{"formula": "isolated Ni adatom on Ni(110)", "xc": "RPBE", "minimum adatom–Ni distance in the ground-state adsorption geometry [angstrom]": 2.35, "height h at the preferred adsorption site, above the top atom of the clean surface [angstrom]": 1.16, "Bader charge at the lowest-energy site [e]": -0.03, "absolute Hirshfeld spin moment of the adatom at its most stable site [μ_B]": 0.86}